DFT results

We ran HSE06 + one-dimensional multiphonon theory on Sb on Ga's site in InGaZnO4 (space group P2/m) (with its cations ordered, net spin 1 μB at charge +1 and 0 μB at charge 0) (remark: one charge is never the lowest (negative U); other routes probably dominate; such values missed their lab check badly, and real capture can be far faster) and found that its direct multiphonon hole capture cross-section at 300 K, charge state 0 is 6.3e-23 cm², its direct multiphonon hole capture cross-section at 150 K, charge state 0 is 4.3e-24 cm², its direct multiphonon hole capture cross-section at 450 K, charge state 0 is 5.8e-22 cm², its hole capture coefficient C_p at 300 K by direct multiphonon capture, initial charge state 0 is 5.1e-16 cm³/s and its activation energy of the hole capture cross section near 300 K for charge state 0 is 0.13 eV.
When a Bi substitutional on Si in beta-Si₃N₄ (space group No. 176) (net spin moment: 0 μB for charge -1, 1 μB for charge -2) is calculated with HSE06 + one-dimensional multiphonon theory (remark: it has rearranged away from the named sites; other routes probably dominate; such values missed their lab check badly, and real capture can be far faster), the direct nonradiative multiphonon electron capture cross section at T = 300 K, initial charge state -1 is 1.6e-20 cm², the direct nonradiative multiphonon electron capture cross section at T = 150 K, initial charge state -1 is 2.8e-21 cm², the direct nonradiative multiphonon electron capture cross section at T = 450 K, initial charge state -1 is 3.3e-20 cm², the electron capture coefficient C_n at 300 K by direct multiphonon capture, initial charge state -1 is 2.2e-13 cm³/s and the E_a of the electron capture cross section around 300 K, defect initially in charge state -1 is 0.05 eV.
When an interstitial Ti atom in monoclinic HfO₂ (space group No. 14) (net spin moment: 1 μB for charge -1, 0 μB for charge -2) is calculated with HISS + one-dimensional multiphonon theory with HSE06 coupling (remark: such values missed their lab check badly, and real capture can be far faster), the direct nonradiative multiphonon electron capture cross section at T = 300 K, initial charge state -1 is 4.6e-18 cm².
When the complex formed by a vacancy on the C sublattice and a Ga substitutional on Si in 4H-SiC (hk configuration, Si(h) and C(k) sites, total magnetic moment 0 μ_B for q = +1 and 1 μ_B for q = 0) is calculated with DD-r2SCAN + one-dimensional multiphonon theory with HSE06 coupling (remark: from an extrapolated curve; other routes probably dominate; such values missed their lab check badly, and real capture can be far faster), the direct nonradiative multiphonon electron capture cross section at T = 300 K, initial charge state +1 is 1e-19 cm².
When the complex formed by a vacancy on the N sublattice and a Ca substitutional on Ga in GaN (net spin moment: 1 μB for charge +1, 0 μB for charge 0) is calculated with DD-r2SCAN + one-dimensional multiphonon theory with HSE06 coupling (remark: from an extrapolated curve; such values missed their lab check badly, and real capture can be far faster), the direct multiphonon hole capture cross-section at 300 K, charge state 0 is 4.1e-15 cm².
When an interstitial Ta atom in Si (net spin moment: 3 μB for charge +2, 2 μB for charge +1) is calculated with HSE06 + one-dimensional multiphonon theory (remark: the spin is unsure; other routes probably dominate; such values missed their lab check badly, and real capture can be far faster), the direct multiphonon hole capture cross-section at 300 K, charge state +1 is 2.4e-18 cm², the direct multiphonon hole capture cross-section at 150 K, charge state +1 is 4.1e-19 cm², the direct multiphonon hole capture cross-section at 450 K, charge state +1 is 6.5e-18 cm², the hole capture coefficient C_p at 300 K by direct multiphonon capture, initial charge state +1 is 3.8e-11 cm³/s and the activation energy of the hole capture cross section near 300 K for charge state +1 is 0.07 eV.